When the reaction Rh(MeCp)(chd)* → Rh(MeCp)* + chd* on Rh(111) precovered with 1.3 (MeCp) per nm² (1.57 nm² cell, chd: 1,3-cyclohexadiene) is calculated with harmonic transition-state theory on RPBE//rev-vdW-DF2 (remark: the barrier may be too high, as the path starts above the reactants' lowest state; the saddle is mainly another motion than the bond's breaking; may be too fast, as any rise to the separated fragments isn't counted), the log10 of the probability of reaction per impinging gas molecule at 300 °C, provided the layer does not block it is -26.3.

We ran harmonic transition-state theory on RPBE//rev-vdW-DF2 on the reaction HCl* → Cl* + H* on Si-terminated NbSi2(10-12) precovered with 9.1 Cl per nm² (1.53 nm² cell) (remark: the layer has a lower arrangement that the search missed; the surface itself rearranges; counts from the reactant's rearranged layer; the search may have missed a lower arrangement of the layer; may include a further rebuilding of the surface) and found that its log10 of the probability of reaction per impinging gas molecule at 300 °C, provided the layer does not block it is -15.3.

When Ir(hfac)(CO)2* → Ir(CF3C(O)CC(CF3)O)(CO)2* + H* on Ir(211) with 7.7 CO nm⁻² preadsorbed (1.82 nm² cell, hfac: hexafluoroacetylacetonate) is calculated with harmonic transition-state theory on r²SCAN+rVV10//rev-vdW-DF2 (remark: the same calculation in rev-vdW-DF2 missed its lab check on clean surfaces' barriers; may be too fast, as any rise to the separated fragments isn't counted), the log10 of the probability of reaction per impinging gas molecule at 300 °C, provided the layer does not block it is 0.0.

We ran harmonic transition-state theory on rev-vdW-DF2 on the reaction Al(CH3)2(Cp)* → Al(CH3)(Cp)* + CH3* on Al-terminated NiAl(100) (remark: this method missed its lab check on barriers) and found that its reactive sticking coefficient at 300 °C (log10) is 0.0.

When the reaction NiCp2* → Ni(cyclo[CCHCHCHCH])(Cp)* + H* on Ni/Si-terminated NiSi(111) precovered with 3.9 I per nm² (1.54 nm² cell) is calculated with harmonic transition-state theory on r²SCAN+rVV10//rev-vdW-DF2 (remark: the same calculation in rev-vdW-DF2 missed its lab check on clean surfaces' barriers; any barrier to entering the layer is left out; may be too fast, as any rise to the separated fragments isn't counted), the log10 of the probability of reaction per impinging gas molecule at 300 °C, provided the layer does not block it is -1.1.

We ran harmonic transition-state theory on optB88-vdW//rev-vdW-DF2 on the reaction HCOOH* → COOH* + H* on Ru(10-15) precovered with 8.9 O per nm² (1.35 nm² cell) (remark: the same calculation in rev-vdW-DF2 missed its lab check on clean surfaces' barriers; the layer rearranges into a higher form than its reference, and a lower one may exist; the search may have missed a lower arrangement of the layer; any barrier to entering the layer is left out) and found that its log10 of the probability of reaction per impinging gas molecule at 300 °C, provided the layer does not block it is -4.1.

When the reaction MoCp(CO)2(NO)* → Mo(cyclo[CCHCHCHCH])(CO)2(NO)* + H* on Mo(321) precovered with 10.8 H per nm² (1.67 nm² cell) is calculated with harmonic transition-state theory on optB88-vdW//rev-vdW-DF2 (remark: the same calculation in rev-vdW-DF2 missed its lab check on clean surfaces' barriers; may be too fast, as any rise to the separated fragments isn't counted), the log10 of the probability of reaction per impinging gas molecule at 300 °C, provided the layer does not block it is 0.0.

When the reaction Si3H8* → SiH3SiHSiH3* + H* on Si-terminated C54-TiSi2(111) precovered with 3.9 (Cp) per nm² (cell cross-section 1.82 nm^2) is calculated with harmonic transition-state theory on RPBE//rev-vdW-DF2 (remark: the layer has a lower arrangement that the search missed; the surface itself rearranges; the layer rearranges into a higher form than its reference, and a lower one may exist; the barrier may be too low, as DFT didn't follow the whole path), the log10 of the probability of reaction per impinging gas molecule at 300 °C, provided the layer does not block it is -31.2.

When SiH2I2* → SiH2I* + I* over Si-terminated TaSi2(10-12) in the presence of 7.9 CH3 per nm² (cell cross-section 1.53 nm^2) is calculated with harmonic transition-state theory on rev-vdW-DF2 (remark: this method missed its lab check on clean surfaces' barriers; the layer has a lower arrangement that the search missed; the surface itself rearranges; a lower path, on which other bonds change too, may exist; the barrier may be too low, as DFT didn't follow the whole path), the log10 of the probability of reaction per impinging gas molecule at 300 °C, provided the layer does not block it is -18.4.

When the reaction SiHCl3* → SiCl3* + H* on Si-terminated tetragonal WSi2(112) precovered with 14.5 F per nm² (1.24 nm² cell) is calculated with harmonic transition-state theory on r²SCAN+rVV10//rev-vdW-DF2 (remark: the same calculation in rev-vdW-DF2 missed its lab check on clean surfaces' barriers; the layer has a lower arrangement that the search missed; the surface itself rearranges; counts from the reactant's rearranged layer; may include a further rebuilding of the surface; the barrier may be too low, as DFT didn't follow the whole path; may be too fast, as any rise to the separated fragments isn't counted), the log10 of the probability of reaction per impinging gas molecule at 300 °C, provided the layer does not block it is -13.7.

When the surface reaction MoOCl4_ad → MoCl4_ad + O_ad on Si-terminated Mo3Si(110) in the presence of 17.7 coadsorbed Mo per nm² (cell cross-section 1.35 nm^2) is calculated with harmonic transition-state theory on optB88-vdW//rev-vdW-DF2 (remark: the same calculation in rev-vdW-DF2 missed its lab check on clean surfaces' barriers; the saddle has no imaginary mode on a rigid slab; may be too fast, as any rise to the separated fragments isn't counted; a reactant or product has no intact minimum), the reactive sticking coefficient at 300 °C (log10) is 0.0.

When Al(CH3)2Cl* → Al(CH3)2* + Cl*, Al/Sc-terminated Al3Sc(111), 2.5 Me-amd nm⁻² precoverage (2.03 nm² cell, Me-amd: N,N'-dimethylacetamidinate) is calculated with harmonic transition-state theory on RPBE//rev-vdW-DF2 (remark: may be too fast, as any rise to the separated fragments isn't counted), the log10 of the probability of reaction per impinging gas molecule at 300 °C, provided the layer does not block it is -17.4.

We ran harmonic transition-state theory on r²SCAN+rVV10//rev-vdW-DF2 on the dissociation of adsorbed TaCl5 into adsorbed TaCl4 and adsorbed Cl on the Al-terminated (110) surface of Al3Ta precovered with 7.2 Cl per nm² (cell cross-section 1.4 nm^2) (remark: the same calculation in rev-vdW-DF2 missed its lab check on clean surfaces' barriers; the barrier may be far too high, as the path may not begin at the reactant's lowest pose; the surface itself rearranges; counts from the reactant's rearranged layer; may include a further rebuilding of the surface; DFT didn't follow the whole path; may be too fast, as any rise to the separated fragments isn't counted) and found that its log10 of the probability of reaction per impinging gas molecule at 300 °C, provided the layer does not block it is -10.2.